Calculated properties

Calculations on gaseous S2Cl2 (name: disulfur dichloride) with binary-encounter-Bethe (BEB) theory on G0W0 levels//ωB97X-D3(BJ) (remark: not checked against measurements) yield a total electron-impact ionization cross section at 12 eV of 0.609 Å², a total electron-impact ionization cross section at 15 eV of 2.39 Å², a total electron-impact ionization cross section at 20 eV of 5.88 Å², a total electron-impact ionization cross section at 30 eV of 10.4 Å², a total electron-impact ionization cross section at 50 eV of 13.7 Å² and a total electron-impact ionization cross section at 70 eV of 14.1 Å².
Calculations on gaseous NbCl5(PH3) (name: pentachloro(phosphine)niobium) with binary-encounter-Bethe (BEB) theory on G0W0 levels//ωB97X-D3(BJ) (remark: not checked against measurements) yield a total electron-impact ionization cross section at 12 eV of 0.677 Å², a total electron-impact ionization cross section at 15 eV of 4.26 Å², a total electron-impact ionization cross section at 20 eV of 11.2 Å², a total electron-impact ionization cross section at 30 eV of 19.9 Å², a total electron-impact ionization cross section at 50 eV of 26.2 Å² and a total electron-impact ionization cross section at 70 eV of 27.0 Å².
With binary-encounter-Bethe (BEB) theory on G0W0 levels//ωB97X-D3(BJ), we obtain for gaseous As(CF3)3 (name: tris(trifluoromethyl)arsine) (remark: not checked against measurements) a total electron-impact ionization cross section at 12 eV of 0.0399 Å², a total electron-impact ionization cross section at 15 eV of 0.488 Å², a total electron-impact ionization cross section at 20 eV of 2.40 Å², a total electron-impact ionization cross section at 30 eV of 7.67 Å², a total electron-impact ionization cross section at 50 eV of 13.7 Å² and a total electron-impact ionization cross section at 70 eV of 16.4 Å².
With binary-encounter-Bethe (BEB) theory on Hartree-Fock orbitals with an ωB97M-V threshold, we obtain for gaseous RhCl(OH) (name: chloro(hydroxo)rhodium) (remark: not checked against measurements) a total electron-impact ionization cross section at 12 eV of 0.142 Å² and a total electron-impact ionization cross section at 15 eV of 1.18 Å².
Calculations on gaseous GeH3(SiH3) (name: (silyl)germane) with binary-encounter-Bethe (BEB) theory on G0W0 levels//ωB97X-D3(BJ) (remark: not checked against measurements) yield a total electron-impact ionization cross section at 12 eV of 0.236 Å², a total electron-impact ionization cross section at 15 eV of 1.82 Å², a total electron-impact ionization cross section at 20 eV of 4.45 Å², a total electron-impact ionization cross section at 30 eV of 7.79 Å², a total electron-impact ionization cross section at 50 eV of 9.63 Å² and a total electron-impact ionization cross section at 70 eV of 9.56 Å².
Calculations on gaseous SiF(OH) (name: fluoro(hydroxo)silicon) with binary-encounter-Bethe (BEB) theory on G0W0 levels//ωB97X-D3(BJ) (remark: not checked against measurements) yield a total electron-impact ionization cross section at 12 eV of 0.195 Å², a total electron-impact ionization cross section at 15 eV of 0.688 Å², a total electron-impact ionization cross section at 20 eV of 1.83 Å², a total electron-impact ionization cross section at 30 eV of 3.70 Å², a total electron-impact ionization cross section at 50 eV of 5.39 Å² and a total electron-impact ionization cross section at 70 eV of 5.91 Å².
Calculations on gaseous InFI2 (name: fluorodiiodoindium) with binary-encounter-Bethe (BEB) theory on G0W0 levels//ωB97X-D3(BJ) (remark: not checked against measurements) yield a total electron-impact ionization cross section at 12 eV of 1.11 Å², a total electron-impact ionization cross section at 15 eV of 3.62 Å², a total electron-impact ionization cross section at 20 eV of 7.19 Å², a total electron-impact ionization cross section at 30 eV of 11.5 Å², a total electron-impact ionization cross section at 50 eV of 14.6 Å² and a total electron-impact ionization cross section at 70 eV of 15.0 Å².
With binary-encounter-Bethe (BEB) theory on G0W0 levels//ωB97X-D3(BJ), we obtain for gaseous GeF3 (name: trifluorogermyl radical) (remark: not checked against measurements) a total electron-impact ionization cross section at 12 eV of 0.0114 Å², a total electron-impact ionization cross section at 15 eV of 0.121 Å², a total electron-impact ionization cross section at 20 eV of 1.01 Å², a total electron-impact ionization cross section at 30 eV of 2.97 Å², a total electron-impact ionization cross section at 50 eV of 5.02 Å² and a total electron-impact ionization cross section at 70 eV of 5.85 Å².
With binary-encounter-Bethe (BEB) theory on Hartree-Fock orbitals with an ωB97M-V threshold, we obtain for gaseous NiBr2 (name: nickel dibromide) (remark: not checked against measurements) a total electron-impact ionization cross section at 12 eV of 0.193 Å².
With binary-encounter-Bethe (BEB) theory on Hartree-Fock orbitals with an ωB97M-V threshold, we obtain for gaseous CoCl(OH) (name: chloro(hydroxo)cobalt) (remark: not checked against measurements) a total electron-impact ionization cross section at 12 eV of 0.0352 Å², a total electron-impact ionization cross section at 15 eV of 0.874 Å² and a total electron-impact ionization cross section at 20 eV of 2.50 Å².
With binary-encounter-Bethe (BEB) theory on Hartree-Fock orbitals with an ωB97M-V threshold, we obtain for gaseous YCl3(NMe3) (name: trichloro(trimethylamine)yttrium) (remark: not checked against measurements) a total electron-impact ionization cross section at 12 eV of 0.161 Å², a total electron-impact ionization cross section at 15 eV of 2.76 Å², a total electron-impact ionization cross section at 20 eV of 7.87 Å², a total electron-impact ionization cross section at 30 eV of 15.1 Å², a total electron-impact ionization cross section at 50 eV of 21.2 Å² and a total electron-impact ionization cross section at 70 eV of 22.6 Å².
Calculations on gaseous TaCl4(OMe) (name: tetrachloro(methoxo)tantalum) with binary-encounter-Bethe (BEB) theory on G0W0 levels//ωB97X-D3(BJ) (remark: not checked against measurements) yield a total electron-impact ionization cross section at 12 eV of 0.293 Å², a total electron-impact ionization cross section at 15 eV of 2.96 Å², a total electron-impact ionization cross section at 20 eV of 8.38 Å², a total electron-impact ionization cross section at 30 eV of 15.7 Å², a total electron-impact ionization cross section at 50 eV of 21.4 Å² and a total electron-impact ionization cross section at 70 eV of 22.6 Å².
Calculations on gaseous B2(OH)4 (name: tetrahydroxydiboron) with binary-encounter-Bethe (BEB) theory on G0W0 levels//ωB97X-D3(BJ) (remark: not checked against measurements) yield a total electron-impact ionization cross section at 12 eV of 0.0645 Å², a total electron-impact ionization cross section at 15 eV of 0.764 Å², a total electron-impact ionization cross section at 20 eV of 2.83 Å², a total electron-impact ionization cross section at 30 eV of 6.35 Å², a total electron-impact ionization cross section at 50 eV of 9.78 Å² and a total electron-impact ionization cross section at 70 eV of 10.9 Å².
Calculations on gaseous IrHF3 (name: trifluorohydridoiridium) with binary-encounter-Bethe (BEB) theory on G0W0 levels//ωB97X-D3(BJ) (remark: not checked against measurements) yield a total electron-impact ionization cross section at 12 eV of 0.0941 Å², a total electron-impact ionization cross section at 15 eV of 0.523 Å², a total electron-impact ionization cross section at 20 eV of 2.19 Å², a total electron-impact ionization cross section at 30 eV of 5.12 Å², a total electron-impact ionization cross section at 50 eV of 7.97 Å² and a total electron-impact ionization cross section at 70 eV of 9.06 Å².
Calculations on gaseous H3PO3 (name: phosphonic acid) with binary-encounter-Bethe (BEB) theory on G0W0 levels//ωB97X-D3(BJ) (remark: not checked against measurements) yield a total electron-impact ionization cross section at 12 eV of 0.0277 Å², a total electron-impact ionization cross section at 15 eV of 0.562 Å², a total electron-impact ionization cross section at 20 eV of 2.07 Å², a total electron-impact ionization cross section at 30 eV of 4.72 Å², a total electron-impact ionization cross section at 50 eV of 7.36 Å² and a total electron-impact ionization cross section at 70 eV of 8.24 Å².
Calculations on gaseous RuO2(OH)2 (name: dihydroxodioxoruthenium) with binary-encounter-Bethe (BEB) theory on G0W0 levels//ωB97X-D3(BJ) (remark: not checked against measurements) yield a total electron-impact ionization cross section at 12 eV of 0.105 Å², a total electron-impact ionization cross section at 15 eV of 0.968 Å², a total electron-impact ionization cross section at 20 eV of 3.21 Å², a total electron-impact ionization cross section at 30 eV of 6.74 Å², a total electron-impact ionization cross section at 50 eV of 10.2 Å² and a total electron-impact ionization cross section at 70 eV of 11.4 Å².
With binary-encounter-Bethe (BEB) theory on G0W0 levels//ωB97X-D3(BJ), we obtain for gaseous ZnClI (name: chloroiodozinc) (remark: not checked against measurements) a total electron-impact ionization cross section at 12 eV of 0.585 Å², a total electron-impact ionization cross section at 15 eV of 2.53 Å², a total electron-impact ionization cross section at 20 eV of 5.25 Å², a total electron-impact ionization cross section at 30 eV of 8.69 Å², a total electron-impact ionization cross section at 50 eV of 11.1 Å² and a total electron-impact ionization cross section at 70 eV of 11.3 Å².
Calculations on gaseous SiMe3Cl (name: chlorotrimethylsilane) with binary-encounter-Bethe (BEB) theory on G0W0 levels//ωB97X-D3(BJ) (remark: not checked against measurements) yield a total electron-impact ionization cross section at 12 eV of 0.254 Å², a total electron-impact ionization cross section at 15 eV of 1.89 Å², a total electron-impact ionization cross section at 20 eV of 5.95 Å², a total electron-impact ionization cross section at 30 eV of 11.5 Å², a total electron-impact ionization cross section at 50 eV of 15.6 Å² and a total electron-impact ionization cross section at 70 eV of 16.3 Å².
Calculations on gaseous WO2Br2 (name: dibromodioxotungsten) with binary-encounter-Bethe (BEB) theory on G0W0 levels//ωB97X-D3(BJ) (remark: not checked against measurements) yield a total electron-impact ionization cross section at 12 eV of 0.115 Å², a total electron-impact ionization cross section at 15 eV of 1.79 Å², a total electron-impact ionization cross section at 20 eV of 5.38 Å², a total electron-impact ionization cross section at 30 eV of 10.0 Å², a total electron-impact ionization cross section at 50 eV of 13.9 Å² and a total electron-impact ionization cross section at 70 eV of 14.7 Å².